DFT results

At the r2SCAN meta-GGA level, P21/c-phase Hf₀.₅Zr₀.₅O₂ with 12.5% of the cation sites taken by La and 6.25% of the anion sites taken by F (σ = 0, single SQS configuration, Hf₁₄Zr₁₄La₄O₆₀F₄) (remark: not checked against measurements) shows a mean high-frequency relative permittivity of 4.51. At the GGA-PBEsol level, Sr+W co-substituted Hf₀.₅Zr₀.₅O₂ with the tetragonal P42/nmc structure (cation-site fractions: 3.12% Sr, 3.12% W) (σ = 0, single SQS configuration, Hf₁₅Zr₁₅SrWO₆₄) (remark: not checked against measurements) shows a mean high-frequency relative permittivity of 5.37. According to r2SCAN meta-GGA, polar orthorhombic (Pca21) Hf₀.₅Zr₀.₅O₂ with Sr on 6.25% of the cation sites and Ta on 12.5% of the cation sites (σ = 0, single SQS configuration, Hf₁₃Zr₁₃Ta₄Sr₂O₆₄) (remark: not checked against measurements) has a mean high-frequency relative permittivity of 4.89. At the r2SCAN+rVV10 level, polar orthorhombic (Pca21) HfO₂ with Gd on 12.5% of the cation sites and F on 6.25% of the anion sites (σ = 0, single SQS configuration, Hf₂₈Gd₄O₆₀F₄) (remark: not checked against measurements) shows a mean high-frequency relative permittivity of 4.55. According to r2SCAN meta-GGA, lanthanum-substituted tetragonal HfO₂ (P42/nmc) with a cation doping level of 12.5%, a compensating vacancy concentration of 3.12% of O sites and sequential dopant filling of adjacent cation layers parallel to (010) of the ferroelectric phase (variable-cell relaxation to zero stress, Hf₂₈La₄O₆₂ supercell) (remark: not checked against measurements; the tetragonal cell is distorted, and is tetragonal only on average) has a mean high-frequency relative permittivity of 4.68. According to GGA-PBEsol, vacancy-compensated Ho-doped HfO₂ (monoclinic, P21/c) with 6.25% Ho on cation sites and 1.56% vacancies on O sites (σ = 0, single SQS configuration, Hf₃₀Ho₂O₆₃) (remark: not checked against measurements) has a mean high-frequency relative permittivity of 4.87. According to DFT-LDA, polar orthorhombic (Pca21) Hf0.25Zr0.75O2 with Sc on 12.5% of the cation sites and compensating vacancies on 3.12% of the O sites (stress-free, one quasi-random Zr21Hf7Sc4O62 cell) (remark: not checked against measurements; the polar phase is strongly distorted) has a mean high-frequency relative permittivity of 5.32. At the HSE06 hybrid DFT level, vacancy-compensated Ga-doped Hf₀.₇₅Zr₀.₂₅O₂ (monoclinic, P21/c) with 12.5% Ga on cation sites and 3.12% vacancies on O sites (σ = 0, single SQS configuration, Hf₂₁Zr₇Ga₄O₆₂) (remark: not checked against measurements) shows a mean high-frequency relative permittivity of 4.21. At the r2SCAN+rVV10 level, P42/nmc tetragonal HfO₂:(Sc,H), Sc on 6.25% of cation sites, H on 3.12% of anion sites (σ = 0, single SQS configuration, Hf₃₀Sc₂O₆₂H₂) (remark: not checked against measurements; the cell is held, and may deform if free) shows a mean high-frequency relative permittivity of 4.77. At the r2SCAN meta-GGA level, FE-phase ZrO₂ (Pca21) with [Al] = 12.5% of cation sites, compensating [V_O] = 3.12% of O sites and the dopants filling consecutive cation c-planes one by one (variable-cell relaxation to zero stress, Zr₂₈Al₄O₆₂ supercell) (remark: not checked against measurements; the polar phase is strongly distorted) shows a mean high-frequency relative permittivity of 4.76. At the r2SCAN meta-GGA level, monoclinic Hf₀.₅Zr₀.₅O₂, space group P21/c, with Ga on 3.12% and P on 3.12% of cation sites (σ = 0, single SQS configuration, Hf₁₅Zr₁₅GaPO₆₄) (remark: not checked against measurements) shows a mean high-frequency relative permittivity of 4.61. According to r2SCAN+rVV10, polar orthorhombic (Pca21) HfO₂ with Ca on 6.25% of the cation sites and Nb on 12.5% of the cation sites (σ = 0, single SQS configuration, Hf₂₆Nb₄Ca₂O₆₄) (remark: not checked against measurements) has a mean high-frequency relative permittivity of 4.90.